DFT results

We ran HSE on ZnMgCdO3 (space group Cmc21) (remark: doubtful: it includes the strain energy of another functional's geometry) and found that its mixing enthalpy with respect to P21 CdZn2O3 and P21 CdMg2O3 is -5.830 meV atom⁻¹.